formula; space group; case; functional; remark; result
porous carbon-doped oxide (SiCOH) with a methyl-to-silicon ratio of 2:3 (Si27C18O45H54 supercell); -; one Ar atom, min.-energy site, 1 cell, d(center–nearest atom) = 2.85 Å in pristine glass, min. contact d(Ar···H) = 2.89 Å; rev-vdW-DF2 on r2SCAN+rVV10 geometries; "not checked against measurements; the glass is a bond-switching model"; insertion energy (from the gas phase, negative when bound) -0.16 eV
tantalum nitride; P-6m2; Co on the Ta site (Co_Ta); PBEsol on r2SCAN geometries; not checked against measurements; heat of solution of cobalt (references: bulk Co and bulk Ta) 3.48 eV
CoSi2; Fm-3m; Li on Si's site, rich limits set by the pure elements or spontaneous vacancies, ignoring other compounds; r2SCAN meta-GGA; not checked against measurements; "defect formation energy of dissolved Li, Co-rich chemical potentials, bulk Li reference 0.99 eV; defect formation energy of dissolved Li, Si-rich chemical potentials, bulk Li reference 1.60 eV"
TiC; Fm-3m; Ru on Ti's site, rich limits set by the pure elements or spontaneous vacancies, ignoring other compounds; RPBE on r2SCAN geometries; not checked against measurements; "defect formation energy of dissolved Ru, Ti-rich chemical potentials, bulk Ru reference 1.83 eV; defect formation energy of dissolved Ru, C-rich chemical potentials, bulk Ru reference 1.33 eV"
a-Si:H with 10 at.% H (H12Si108 model); -; one N2 molecule, min.-energy site, 1 cell, d(center–nearest atom) = 2.48 Å in pristine glass, min. contact d(N···H) = 2.52 Å; r2SCAN+rVV10; "not checked against measurements; a learned potential made the glass; for the intact gas, which may also react with the glass"; "insertion energy (from the gas phase, negative when bound) -0.15 eV; zero-point correction to the dissolution energy 0.03 eV"
added Ca atom in a-AlN; -; net charge +2, Fermi energy at midgap, cell average over ground-state sites; r2SCAN+rVV10 on r2SCAN geometries; "not checked against measurements; a learned potential made the glass"; "solution energy with bulk calcium as the reference state -0.40 eV; solution energy (atomic Ca reference) -2.64 eV"
AlN2Ti; I4_1/amd; fluorine trapped by the nitrogen vacancy, F next to 3 Al and 3 Ti, including the vacancy's formation, F taken from F2 gas, removed N referred to the pure element; PBEsol on rescaled r2SCAN geometries; not checked against measurements; "solution energy E_sol excluding zero-point energy 0.19 eV; heat of solution with the ZPE correction calculated in r2SCAN 0.21 eV"
amorphous TiO2; -; one H2 molecule, at one cell's lowest site, centred 2.57 Å from the nearest atom of the undisturbed glass, closest contact H to O 2.33 Å; r2SCAN on r2SCAN+rVV10 geometries; "not checked against measurements; a learned potential made the glass"; insertion energy (from the gas phase, negative when bound) 0.11 eV
tantalum carbide; Fm-3m; Au on the Ta site (Au_Ta); PBEsol on r2SCAN geometries; not checked against measurements; heat of solution of gold (references: bulk Au and bulk Ta) 6.92 eV
non-crystalline HfSiO4; -; one triplet O2 molecule, lowest-energy site in one cell, centered 3.04 Å from the nearest atom of the pristine glass, shortest O–O contact 2.94 Å; rev-vdW-DF2 on r2SCAN+rVV10 geometries; "not checked against measurements; a learned potential made the glass; the search can miss sites where the gas takes an electron or reacts"; insertion energy (from the gas phase, negative when bound) -0.27 eV
interstitial Ge impurity in carbon-doped silicon oxide (SiCOH) with 2 CH3 per 3 Si; -; net charge +2, Fermi energy at midgap, cell average over ground-state sites; PBEsol on r2SCAN geometries; "not checked against measurements; the glass is a bond-switching model"; "solution energy with bulk germanium as the reference state 4.26 eV; solution energy (atomic Ge reference) 0.11 eV"
normal-density amorphous SiO2 generated by bond switching; -; one N2 molecule, min.-energy site, 1 cell, d(center–nearest atom) = 3.06 Å in pristine glass, min. contact d(N···O) = 2.94 Å; r2SCAN on r2SCAN+rVV10 geometries; "not checked against measurements; the glass is a bond-switching model"; insertion energy (from the gas phase, negative when bound) -0.03 eV
added Bi atom in a-WN; -; initial guess: largest voids, structure relaxed, mean across sites; RPBE on r2SCAN geometries; "not checked against measurements; a learned potential made the glass; the glass settled further at some sites"; solution energy with bulk bismuth as the reference state 2.24 eV
hydrogenated amorphous silicon carbon nitride (SiCN:H) with 21 at.% H (model composition Si46N32C26H28); -; one H2 molecule, lowest-energy site in one cell, centered 2.34 Å from the nearest atom of the pristine glass, shortest H–H contact 2.17 Å; r2SCAN on r2SCAN+rVV10 geometries; "not checked against measurements; the glass is a bond-switching model; for the intact gas, which may also react with the glass"; insertion energy (from the gas phase, negative when bound) 0.01 eV
MoSi2; I4/mmm; interstitial Zn; r2SCAN meta-GGA; "not checked against measurements; may not be converged with the cell's size"; impurity formation energy of Zn with μ_Zn = E_bulk(Zn) 4.66 eV
pentatitanium trisilicide; P6_3/mcm; interstitial Pt (Pt_i); optB86b-vdW on r2SCAN geometries; "not checked against measurements; a lower electronic state may exist"; impurity formation energy of Pt with μ_Pt = E_bulk(Pt) 0.14 eV
added Mo atom in a-Ga2O3; -; net charge +4, Fermi energy at midgap, cell average over ground-state sites; PBEsol on r2SCAN geometries; "not checked against measurements; a learned potential made the glass"; "solution energy with bulk molybdenum as the reference state -1.95 eV; solution energy (atomic Mo reference) -9.07 eV"
N3Nb4; I4/mmm; Ru on the N site (Ru_N), lowest-energy inequivalent site, rich limits bounded by the elemental phases or spontaneous vacancy formation, competing compounds not considered; r2SCAN meta-GGA; not checked against measurements; "defect formation energy of dissolved Ru, Nb-rich chemical potentials, bulk Ru reference 4.86 eV; defect formation energy of dissolved Ru, N-rich chemical potentials, bulk Ru reference 7.03 eV"
titanium nitride; Fm-3m; chlorine trapped by the nitrogen vacancy, Cl coordinated by 6 Ti and 12 N, vacancy formation energy included, Cl referenced to Cl2 gas and removed N to elemental N; r2SCAN meta-GGA; not checked against measurements; "solution energy E_sol excluding zero-point energy 4.47 eV; zero-point-corrected energy of solution ΔE_sol 4.52 eV"
ruthenium aluminide; Pm-3m; interstitial N (N_i), N incorporated from NH3 with loss of H2, at its preferred site coordinated to 2 Al and 4 Ru; r2SCAN+rVV10 on rescaled r2SCAN geometries; not checked against measurements; "solution energy E_sol excluding zero-point energy 1.32 eV; heat of solution with the ZPE correction calculated in r2SCAN 0.91 eV"
scandium trialuminide; Pm-3m; Ni on the Al site (Ni_Al), chemical potentials bounded by the elemental phases or spontaneous vacancy formation, competing compounds not considered; PBEsol on r2SCAN geometries; not checked against measurements; "defect formation energy of dissolved Ni, Al-rich chemical potentials, bulk Ni reference -0.25 eV; defect formation energy of dissolved Ni, Sc-rich chemical potentials, bulk Ni reference -0.88 eV"
an extra Ag atom in amorphous Na2Si2O5; -; charge -1, Fermi level at mid-gap, mean over cells' lowest sites; DD-PBE0 on r2SCAN geometries; "not checked against measurements; a learned potential made the glass"; solution energy (atomic Ag reference) 2.29 eV
one Cu interstitial in porous carbon-doped oxide (SiCOH) with a methyl-to-Si ratio of 2/3; -; net charge -1, Fermi energy at midgap, cell average over ground-state sites; r2SCAN meta-GGA; "not checked against measurements; the glass is a bond-switching model"; "solution energy with bulk copper as the reference state 4.12 eV; solution energy (atomic Cu reference) 0.22 eV"
SiOCN (amorphous, 11 at% H, model formula Si40O40N18C10H14); -; one H2O molecule, min.-energy site, 1 cell, d(center–nearest atom) = 2.18 Å in pristine glass, min. contact d(O···H) = 2.04 Å; rev-vdW-DF2 on r2SCAN+rVV10 geometries; "not checked against measurements; the glass is a bond-switching model; for the intact gas, which may also react with the glass"; insertion energy (from the gas phase, negative when bound) -0.67 eV